| crystal | space group | case | theory | remark | result |
|---|---|---|---|---|---|
| orthorhombic S4SnV(110) surface | #74 | t_film = 7.4 Å | PBEsol+DMFT | - | highest long-lived on-site d-electron moment in the paramagnetic (PM) phase 1.648 μB; maximum instantaneous local moment of a d shell 2.197 μB |
| rhombohedral CuLaPdZn | #160 | aluminum atom occupying a zinc lattice site, substitution level 1/8 | HSE06 | - | density of electronic states g(E) within roughly 0.4 eV on either side of the Fermi level 0.497 states/eV per atom |
| rhombohedral In2SSc2(11-20) surface | #166 | t_film = 5.2 Å | r2SCAN | - | calculated band gap Eg 0.00 eV |
| hexagonal OY3 | #182 | neutral oxygen self-interstitial, 24-atom cell, Y-rich growth conditions | PBEsol | - | energy of formation -0.05 eV |
| orthorhombic Ag3Au2(100) surface | #43 | t_film = 9.7 Å | LDA | doubtful: it includes the strain energy of another functional's geometry | surface energy γ 1.17 J/m2 |
| monoclinic CoMnNiSe3 | #11 | two-dimensional structure, 1 layer thick | r2SCAN+rVV10 | doubtful | cleavage energy Ecl 0.40 J/m2 |
| tetragonal CoFeNb10 | #139 | - | PET-OMat-S (machine-learned potential) | - | formation energy per atom 0.01 eV/atom |
| Rh7Pt | Fm-3m | Co substituting for Pt, 1 in 4 | PBEsol | doubtful | total spin magnetic moment of the cell 1.66 μB |
| hexagonal Al2CIn | #194 | - | HSE06 | - | density of electronic states g(E) within roughly 0.4 eV on either side of the Fermi level 0.141 states/eV per atom |
| trigonal HfNW | #156 | - | HSE06 | doubtful: it includes the strain energy of another functional's geometry | formation energy per atom -0.65 eV/atom |
| zinc molybdate | - | lithium atom occupying a zinc lattice site in a sheet, substitution level 1/6 | HISS | - | calculated maximum bandgap in the neighbourhood of the Fermi energy 3.935 eV; calculated gap between the highest occupied and lowest unoccupied levels 0.855 eV; largest on-site spin moment 0.648 μB |
| cubic Fe4HfMo | #216 | scandium atom occupying a hafnium lattice site, substitution level 1/4 | HISS | doubtful | total spin magnetic moment of the cell 39.09 μB |
| tetragonal BiIn2Ti5 | #139 | silver atom occupying an indium lattice site, substitution level 1/8 | PET-OMAD-S (machine-learned potential) | - | substitutional energy 0.20 eV |
| tetragonal AlGaIn2N4 | #111 | neutral gallium vacancy, 32-atom host supercell, chemical potentials taken from the elemental phases | SOGGA | - | energy of formation 7.55 eV |
| CsAlTe2 | C2 | I substituting for Te (4-fold site), 1 in 16 | HSE06 | doubtful | calculated maximum bandgap in the neighbourhood of the Fermi energy 1.354 eV |
| YNiGa | Pnma | neutral Ni-on-Y antisite, 24-atom cell, from the pure elements | MACE-MPA-0 (machine-learned potential) | - | energy of formation 2.09 eV |
| monoclinic Cd2Mg2Se3Te | #8 | thallium atom occupying a cadmium lattice site (next to 4 Se), substitution level 1/8 | r2SCAN | - | cell parameter a 14.56 Å; length of lattice vector b 4.385 Å; cell parameter along the c axis 7.552 Å; avg. dopant–NN distance (4 neighbors) 2.894 Å; volume change per atom 1.644 % |
| monoclinic Ge2Si5Sn5 | #6 | - | rVV10 | doubtful: it includes the strain energy of another functional's geometry | formation energy per atom 0.18 eV/atom |
| FrLiZnPo2 | I-4m2 | - | PET-MAD-S 1.6 (machine-learned potential) | without LO-TO splitting | maximum zone-center phonon frequency (no LO-TO splitting) 317 cm⁻¹ |
| trigonal CdPb5S6(10-10) surface | #164 | t_film = 7.1 Å | r2SCAN+rVV10+SOC | doubtful: it includes the strain energy of another functional's geometry | surface energy γ 0.51 J/m2 |
| tetragonal Al4CN2O | #121 | neutral carbon-on-nitrogen antisite, 40-atom simulation cell | PBEsol | - | calculated maximum bandgap in the neighbourhood of the Fermi energy 1.450 eV; calculated gap between the highest occupied and lowest unoccupied levels 0.157 eV |
| Ta2WMo | P4/mmm | (110) surface, 9.1 Å film | r2SCAN | - | density of electronic states g(E) within roughly 0.2 eV on either side of the Fermi level 0.817 states/eV per atom |
| hexagonal ordered ScTe0.5Se0.5(11-20) surface | #187 | t_film = 7.7 Å | PBEsol | - | surface energy γ 0.88 J/m2 |
| orthorhombic GaIrLaY(010) surface | #38 | t_film = 4.2 Å | HISS | - | density of electronic states g(E) within roughly 0.2 eV on either side of the Fermi level 0.508 states/eV per atom |
| tetragonal CuNi2Ti | #123 | - | r2SCAN+rVV10 | - | density of electronic states g(E) within roughly 0.2 eV on either side of the Fermi level 0.348 states/eV per atom; mean carrier speed at the Fermi energy 4.702 10⁵ m/s |
| monoclinic As4MoV | #8 | tin atom occupying an arsenic lattice site (next to 3 As, 2 Mo and 1 V), substitution level 1/24 | r2SCAN+rVV10+SOC | doubtful: it includes the strain energy of another functional's geometry | substitutional energy 0.76 eV |
| Ti5In4Al | P4/mmm | - | r2SCAN | - | volume per atom 18.3 Å3/atom |
| tetragonal AuRu4Sc5(110) surface | #123 | t_film = 9.1 Å | LDA | doubtful: it includes the strain energy of another functional's geometry | surface energy γ 2.11 J/m2 |
| ScZr3Zn8 | P3m1 | - | r2SCAN+D3(BJ) | - | density of electronic states g(E) within roughly 0.4 eV on either side of the Fermi level 0.852 states/eV per atom |
| hexagonal diamond silicon | - | gold substitutional, substitution level 1/48 | r2SCAN | - | total spin magnetic moment of the cell 1.001 μB; largest on-site spin moment 0.082 μB |
| B2 NiAl | Pm-3m | Sb substituting for Al, 1 in 16 | r2SCAN | - | cell parameter a 2.883 Å; avg. dopant–NN distance (8 neighbors) 2.543 Å; volume change per atom 2.067 % |
| cubic Co7Cu | #225 | neutral copper vacancy, 32-atom cell, Cu-rich growth conditions | PET-OMat-S (machine-learned potential) | - | energy of formation 1.48 eV |